Computed values

Q: What does ωB97M-V//r²SCAN+rVV10 give for the reaction Ga* + 3 F* + 3 CH3OH(g) → Ga(OCH3)3(g) + 3 HF(g) at the added Ga atom (originally bonded to 6 F) on GaF3(01-12) + 1 GaF3 unit (2.01 nm² surface cell) (remark: r2SCAN+rVV10 missed its lab check on which materials etch)?
A: The energy change of the overall reaction per etched atom is 3.59 eV.

Task: estimate the RPBE//r²SCAN+rVV10 result for the reaction Hf* + 4 F* + 2 HNMe2(g) → Hf vacancy + HfF2(NMe2)2(g) + 2 HF(g) at a top Hf atom (originally bonded to 6 F; already out on the surface, 6.3 Å from its lattice site) on fluorinated monoclinic HfO2(-111), with 18.3 F per nm² (in a rebuilt form of the surface, 1.31 nm² cell) (remark: r2SCAN+rVV10 missed its lab check on which materials etch; the surface has many rebuilt forms, and lower ones may exist; the surface is metastable, as it has a lower form).
Answer: energy change of the overall reaction per etched atom 3.34 eV

Q: What does r²SCAN+rVV10 give for the reaction Al* + 3 F* + NH3(g) → Al vacancy + AlF2(NH2)(g) + HF(g) at a top Al atom (originally bonded to 6 F) on 6-fold site of α-AlF3(01-12) (1.92 nm² surface cell) (remark: this method missed its lab check on which materials etch)?
A: The energy change of the overall reaction per etched atom is 6.62 eV.